At the r²SCAN level, Rh₃TaSc₂ in Cmmm shows a width of hyperbolic range of 0.00 eV and a mean interband ε2 from 800 to 2500 nm of 30.

At the r²SCAN level, In₃Ir₅ in Cmmm shows a width of hyperbolic range of 0.00 eV and a mean interband ε2 from 800 to 2500 nm of 54.

According to r²SCAN, Pd₃B in P6₃22 has a width of hyperbolic range of 0.00 eV and a mean interband ε2 from 800 to 2500 nm of 32.

According to r²SCAN, Ir₃RhHf₄ in I4/mmm has a width of hyperbolic range of 0.00 eV and a mean interband ε2 from 800 to 2500 nm of 39.

According to r²SCAN, CuYLa in I4mm has a width of hyperbolic range of 0.00 eV and a mean interband ε2 from 800 to 2500 nm of 45.

According to r²SCAN, LuScIn in P63/mmc has a width of hyperbolic range of 0.00 eV and a mean interband ε2 from 800 to 2500 nm of 25.

At the r²SCAN level, Zn₄RuNi₅ in P4/mmm shows a width of hyperbolic range of 0.00 eV and a mean interband ε2 from 800 to 2500 nm of 51.

At the r²SCAN level, ZnCu₃Y in I4mm shows a width of hyperbolic range of 0.00 eV and a mean interband ε2 from 800 to 2500 nm of 45.

At the r²SCAN level, In₇Pt₄Ca₃ in C2/m shows a width of hyperbolic range of 0.00 eV and a mean interband ε2 from 800 to 2500 nm of 52.

According to r²SCAN, CoNi2Cu in P4/mmm has a width of hyperbolic range of 0.00 eV and a mean interband ε2 from 800 to 2500 nm of 42.

At the r²SCAN level, Pd₁₄TaZr in P4/mmm shows a width of hyperbolic range of 0.00 eV and a mean interband ε2 from 800 to 2500 nm of 34.

At the r²SCAN level, BaMgPdGa2 in Imm2 shows a width of hyperbolic range of 0.00 eV and a mean interband ε2 from 800 to 2500 nm of 35.

According to r²SCAN, La2MgNi4Ge3 in P-4m2 has a width of hyperbolic range of 0.00 eV and a mean interband ε2 from 800 to 2500 nm of 32.

According to r²SCAN, Pd3S2 in R32 has a width of hyperbolic range of 0.00 eV and a mean interband ε2 from 800 to 2500 nm of 40.

At the r²SCAN level, La3Rh8Sn in R3m shows a width of hyperbolic range of 0.00 eV and a mean interband ε2 from 800 to 2500 nm of 55.

According to r²SCAN, SnInCa₂N in P4/mmm has a width of hyperbolic range of 0.00 eV and a mean interband ε2 from 800 to 2500 nm of 14.

According to r²SCAN, Al₄Au₂Pd₃ in C2/m has a width of hyperbolic range of 0.00 eV and a mean interband ε2 from 800 to 2500 nm of 35.

At the r²SCAN level, ScAu4 in I4/m shows a width of hyperbolic range of 0.00 eV and a mean interband ε2 from 800 to 2500 nm of 18.

According to r²SCAN, Pd₂Co in I4/mmm has a width of hyperbolic range of 0.00 eV and a mean interband ε2 from 800 to 2500 nm of 39.

According to r²SCAN, AuHf₃CN in P3̄m1 has a width of hyperbolic range of 0.00 eV and a mean interband ε2 from 800 to 2500 nm of 41.

According to r²SCAN, Zr₆GaN₄ in Cmcm has a width of hyperbolic range of 0.00 eV and a mean interband ε2 from 800 to 2500 nm of 39.

According to r²SCAN, Ga₃Pd₅Sr₂ in Ibam has a width of hyperbolic range of 0.00 eV and a mean interband ε2 from 800 to 2500 nm of 47.

According to r²SCAN, Zn₆Zr₂Hf in P6/mmm has a width of hyperbolic range of 0.00 eV and a mean interband ε2 from 800 to 2500 nm of 19.

At the r²SCAN level, GaAu₆Sr in R3̄m shows a width of hyperbolic range of 0.00 eV and a mean interband ε2 from 800 to 2500 nm of 43.

According to r²SCAN, Al₂Ag₄Sc₃ in C2/m has a width of hyperbolic range of 0.00 eV and a mean interband ε2 from 800 to 2500 nm of 37.

According to r²SCAN, Zn₄IrRh₃ in P4/mmm has a width of hyperbolic range of 0.00 eV and a mean interband ε2 from 800 to 2500 nm of 13.

At the r²SCAN level, SnZrMg₁₄ in Amm2 shows a width of hyperbolic range of 0.00 eV and a mean interband ε2 from 800 to 2500 nm of 69.

At the r²SCAN level, Pd₃MgY₂Ge₄ in P4̄m2 shows a width of hyperbolic range of 0.00 eV and a mean interband ε2 from 800 to 2500 nm of 32.

According to r²SCAN, GaRh₄Ca₂Ge₃ in P4̄m2 has a width of hyperbolic range of 0.00 eV and a mean interband ε2 from 800 to 2500 nm of 43.

According to r²SCAN, AuPdHf in I4mm has a width of hyperbolic range of 0.00 eV and a mean interband ε2 from 800 to 2500 nm of 8.5.

At the r²SCAN level, Pt₅Sr in P6/mmm shows a width of hyperbolic range of 0.00 eV and a mean interband ε2 from 800 to 2500 nm of 51.

At the r²SCAN level, Al₂ZnAu₄Sr in R3̄m shows a width of hyperbolic range of 0.00 eV and a mean interband ε2 from 800 to 2500 nm of 43.